Calculated properties

Calculations on the (001) surface of Pd3AuSn (space group C2/c) (6.9 Å film) with vdW-DF-cx (remark: doubtful: it includes the strain energy of another functional's geometry) yield a γ_surf of 1.5 J/m^2. Calculations on PtAu3(110) surface (space group P4/mmm) (8.1 Å thin film) with HSE (remark: doubtful: it includes the strain energy of another functional's geometry) yield a γ_surf of 1.2 J/m^2. With r²SCAN+SOC, we obtain for BaIrIn2(001) surface (space group Cmcm) (4.0 Å thin film) (remark: doubtful: it includes the strain energy of another functional's geometry) a γ_surf of 0.9 J/m^2. With PET-OMAD-S (machine-learned potential), we obtain for Hf2MoIn(110) surface (space group P4/mmm) (7.2 Å thin film) a γ_surf of 1.9 J/m^2. With GGA-PBEsol, we obtain for the (100) surface of Pt3Cu4 (space group C2/m) (10.4 Å film) a γ_surf of 2.0 J/m^2. Calculations on Ta2AlC(11-20) surface (space group R3m) (6.1 Å thin film) with r²SCAN yield a γ_surf of 2.9 J/m^2. With r²SCAN, we obtain for the (100) surface of AgSnBi (space group I4mm) (6.7 Å film) (remark: doubtful: it includes the strain energy of another functional's geometry) a γ_surf of 0.4 J/m^2. Calculations on Hf2Co2Zn(010) surface (space group Immm) (10.3 Å thin film) with HSE (remark: doubtful: it includes the strain energy of another functional's geometry) yield a γ_surf of 2.1 J/m^2. With HSE12, we obtain for La2Sb(001) surface (space group Pnma) (10.5 Å thin film) (remark: doubtful: it includes the strain energy of another functional's geometry) a γ_surf of 0.8 J/m^2. Calculations on AgNO3(001) surface (space group P2_12_12) (5.1 Å thin film) with HSE yield a γ_surf of 0.1 J/m^2. With MACE-MPA-0 (machine-learned potential), we obtain for MgV5Ru6(001) surface (space group Immm) (18.9 Å thin film) a γ_surf of 2.6 J/m^2. With HSE, we obtain for NbRhAl2(110) surface (space group P4/mmm) (6.2 Å thin film) (remark: doubtful: it includes the strain energy of another functional's geometry) a γ_surf of 2.1 J/m^2.